- clean (100) surface of TiN, reaction Ru(tmm)(CO)3 → Ru(tmm)(CO)2* + CO* (Ru(tmm)(CO)3 = tricarbonyl(trimethylenemethane)ruthenium) at a full inhibitor layer of iodoethane (bound by EtI → C2H5* + I*; 1.7 per nm²), less one molecule per cell,, 1.78 nm² cell: r2SCAN+rVV10 (remark: an unconfirmed saddle; its electronic state is in doubt) length of the reacting Ru–C bond in the transition-state structure 2.50 Å, length of the reacting C–Ti bond in the transition-state structure 2.29 Å
- bare Ru(0001), reaction Ru(tmm)(CO)3 → Ru(tmm)(CO)2* + CO* (Ru(tmm)(CO)3 = tricarbonyl(trimethylenemethane)ruthenium) at a full inhibitor layer of 1,3-diisopropylimidazol-2-ylidene (bound by IiPr → C9H15N2* + ½ H2; 1.9 per nm²), less one molecule per cell,, 1.57 nm² cell: r2SCAN+rVV10 shorter reacting Ru-C distance at the transition state 1.93 Å, larger reactive Ru-C separation at the transition state 2.24 Å, Ru–Ru distance at the reaction center in the transition-state structure 2.88 Å
- clean rhodium (111) surface, reaction Ru(EtCp)2 → Ru(EtCp)* + EtCp* (Ru(EtCp)2 = bis(ethylcyclopentadienyl)ruthenium) at a full inhibitor layer of aniline (bound by aniline → C6H6N* + ½ H2; 3.0 per nm²), 0.99 nm² cell: r2SCAN+rVV10 (remark: an unconfirmed saddle; r2SCAN+rVV10's magnetism here may be an artefact; the inhibitors move aside, over an unknown barrier) d(Ru–C)_TS, shortest of 5 reacting pairs 3.31 Å, reacting ruthenium–carbon distance at the transition state, longest of 5 5.31 Å, length of the reacting Ru–Rh bond in the transition-state structure 3.76 Å, length of the reacting C–Rh bond in the transition-state structure 3.45 Å
- Mo(110), with half a layer of O in threefold hollows (2×1), reaction Ru(tmm)(CO)3 → RuC6H6O2* + CO* (Ru(tmm)(CO)3 = tricarbonyl(trimethylenemethane)ruthenium) at a full inhibitor layer of butanethiol (bound by BuSH → C4H9S* + ½ H2; 5.0 per nm²), less one molecule per cell,, 1.82 nm² cell: r2SCAN+rVV10 (remark: an unconfirmed saddle; the reference layer relaxed to a lower form) length of the reacting Ru–C bond in the transition-state structure 2.09 Å, length of the reacting Ru–Mo bond in the transition-state structure 4.10 Å, length of the reacting C–Mo bond in the transition-state structure 2.82 Å
- clean copper (111) surface, reaction Ru(tmm)(CO)3 → Ru(tmm)(CO)2* + CO* (Ru(tmm)(CO)3 = tricarbonyl(trimethylenemethane)ruthenium) at a full inhibitor layer of imidazole (bound by imidazole → C3H3N2* + ½ H2; 6.1 per nm²), less one molecule per cell,, 1.48 nm² cell: r2SCAN+rVV10 (remark: an unconfirmed saddle) length of the reacting Ru–C bond in the transition-state structure 2.84 Å, length of the reacting C–Cu bond in the transition-state structure 1.93 Å
- clean (010) surface of orthorhombic NiSi (Pnma, b < a and b < c), reaction Ru(tmm)(CO)3 → Ru(tmm)(CO)2* + CO* (Ru(tmm)(CO)3 = tricarbonyl(trimethylenemethane)ruthenium) at a full inhibitor layer of butanethiol (bound by BuSH → C4H9S* + H*; 4.4 per nm²), less one molecule per cell,, 1.13 nm² cell: r2SCAN+rVV10 (remark: the reference layer relaxed to a lower form; the slab has a lower form) length of the reacting Ru–C bond in the transition-state structure 2.70 Å, length of the reacting Ru–Si bond in the transition-state structure 4.04 Å, length of the reacting C–Si bond in the transition-state structure 2.03 Å